1. V4RhPt (F-43m), +2.4% biaxial strain in the (001) plane: PBEsol D(E) averaged from about 0.2 eV below to about 0.2 eV above EF 0.948 states/eV per atom, ΔE vs. the undeformed cell 13.14 meV per atom, ⟨σ∥⟩ (tension positive) 6.535 GPa
2. MnCr2GeS6 (R3, rhombohedral), ordered R3 structure with 38% unlike-atom pairs: PBEsol volume per atom 16 Å³/atom
3. Cs2PbHgCl6 (Fm-3m, cubic), -1.2% [111] uniaxial strain: TASK calculated minimum direct band gap 2.998 eV
4. ordered GaP0.5As0.5 (P4/mmm, tetragonal), same cell size and shape as In2PAs: HSE06 calculated band-gap energy 0.0 eV; vs expt.: unstrained GaP0.5As0.5 (alloy, F-43m): band gap = 2.05 eV
5. NbW4CrN6 (P-6m2, hexagonal), nonmagnetic calculation: r2SCAN lattice constant a 2.858 Å, c-axis length 16.93 Å, theoretical density 13.37 g/cc, mean nearest-neighbour distance 2.156 Å
6. WPdTe3Se (P3m1, trigonal): PBEsol+DMFT largest screened d-shell local moment in the paramagnetic phase 0.019 μ_B, largest unscreened (instantaneous) d-shell local moment 0.895 μ_B, quasiparticle mass enhancement 1.013
7. W2Ru5Co (Amm2): r²SCAN+rVV10 (remark: doubtful: the average over energy may be far from the value at the Fermi level itself, and can even change the other way) D(E) averaged from about 0.2 eV below to about 0.2 eV above EF 0.828 states/eV per atom
8. Ag2NiPbO4 (P2/m): r2SCAN (remark: not the ground state) D(E) averaged from about 0.2 eV below to about 0.2 eV above EF 0.079 states/eV per atom, spin polarization around the Fermi energy 89.12 %, largest atomic spin magnetic moment 1.654 μ_B
9. Ba3GaO4F (I4/mcm, tetragonal): SevenNet-l3i5 (machine-learned potential) bulk modulus B 74 GPa
10. Na2Li2TaO4 (C2/m, monoclinic): TASK D(E) averaged from about 0.2 eV below to about 0.2 eV above EF 0.200 states/eV per atom
11. Cu2CdSnTe4 (Pmm2): WC (remark: doubtful: it includes the strain energy of another functional's geometry) formation energy per atom 0.0 eV atom⁻¹
12. Sn2ZnSb2 (P3m1): PBEsol lowest zone-centre optic mode frequency (negative when imaginary) 50.91 1/cm
13. MgHF (P4/nmm, tetragonal): PBEsol volume per atom 10 Å³/atom
14. B5Al2As3Sb4 (R3m, rhombohedral): PET-OMAD-S (machine-learned potential) formation energy per atom 0.3 eV atom⁻¹
15. Y2Zr2BiSb (I4mm): r2SCAN D(E) averaged from about 0.4 eV below to about 0.4 eV above EF 0.900 states/eV per atom, energy relative to the ordered Cmcm structure -2.524 meV per atom
16. AlB2 (P6/mmm), +2% uniaxial strain along [1-100], other dimensions held: PET-OMat-S (machine-learned potential) ΔE vs. the undeformed cell 5.500 meV per atom, uniaxial stress (+ tensile, − compressive) 10.20 GPa
17. MnNi5Fe2 (I4/mmm, tetragonal), -2% biaxial strain parallel to (001): MEAM (force field) ΔE vs. the undeformed cell 9.253 meV per atom, ⟨σ∥⟩ (tension positive) -6.674 GPa
18. Fe3C2 (Cmcm): SevenNet-l3i5 (machine-learned potential) (remark: without LO-TO splitting) highest-frequency Γ mode without LO–TO splitting 668 1/cm
19. BaAg2SiO3Se (Cmm2, orthorhombic): PBEsol (remark: doubtful: the gap is so narrow that the bands may be inverted) me* 0.31 m0
20. FeSi (Pm-3m, cubic), +1% biaxial strain parallel to (111): r2SCAN ΔE vs. the undeformed cell 2.473 meV per atom, ⟨σ∥⟩ (tension positive) 3.858 GPa
21. ZnNbF6 (Fm-3m, cubic), -1.5% biaxial strain parallel to (001): r2SCAN volume per atom 16 Å³/atom
22. Chevrel-phase Mo3S4: non-SCC DFTB+LJ (tight binding) (remark: doubtful: it relaxed to a cell whose proportions differ from the given one's by over 8%) calculated band-gap energy 0.2 eV; vs expt.: band gap = 0 eV (Mo6PbS8 type, a metal, no gap)
23. TaSnS3Se (Pm, monoclinic): r²SCAN+rVV10 D(E) averaged from about 0.2 eV below to about 0.2 eV above EF 0.392 states/eV per atom
24. Ba2CuO3 (Immm, orthorhombic), +2.4% [010] uniaxial strain: r2SCAN lattice constant a 3.772 Å, unit-cell parameter b 4.214 Å, c-axis length 12.99 Å, theoretical density 6.212 g/cc, mean nearest-neighbour distance 2.195 Å, d_min(Cu–first shell) 1.906 Å